Calculated properties

r²SCAN+rVV10 gives the reaction SnH4(g) → SnH3* + H* (dissociative adsorption) at the two atoms of one dimer (bare Si and bare Si) on 2×1 reconstruction of the clean Si(001) surface (surface supercell of 2.36 nm²) a ΔE$_{ZPE}$ of the intrinsic activation barrier (adsorbed state → TS) of 0.00 eV, a change in the transition-state energy on including ZPE, versus separated reactants of 0.04 eV, a change in zero-point energy on adsorption, before reaction of 0.04 eV and a zero-point energy correction to the reaction energy from the separated reactants to the product of 0.08 eV.
r²SCAN+rVV10 gives the reaction O-Hf(C5H5)(NMe2)2* + NH3 → O-Hf(NH2)(NMe2)2* + CpH (co-reactant's ligand exchange; following O-H* + HfCp(NMe2)3 → O-Hf(C5H5)(NMe2)2* + HNMe2; the grafted Hf is bonded to one O of the surface) on α-cristobalite SiO$_2$(101) with 4.9 Q3 silanols (single Si-OH) per nm² (surface supercell of 1.63 nm²) a ΔE$_{ZPE}$ of the intrinsic activation barrier (adsorbed state → TS) of -0.19 eV, a change in the transition-state energy on including ZPE, versus separated reactants of -0.09 eV, a change in zero-point energy on adsorption, before reaction of 0.10 eV and a ZPE contribution to the overall reaction energy, with reactants and products both at infinite separation of -0.04 eV.
r²SCAN+rVV10 predicts that the reaction PH3(g) + Cl* → PH2* + HCl(g) (exchange with a surface group; the two bonds swap partners) at a surface Ge atom next to Si on Cl-covered Si(001)-2×1 (2.36 nm² cell) has a ΔE$_{ZPE}$ of the intrinsic activation barrier (adsorbed state → TS) of -0.05 eV, a change in the transition-state energy on including ZPE, versus separated reactants of -0.03 eV, a change in zero-point energy on adsorption, before reaction of 0.03 eV and a ZPE contribution to the overall reaction energy, with reactants and products both at infinite separation of -0.01 eV.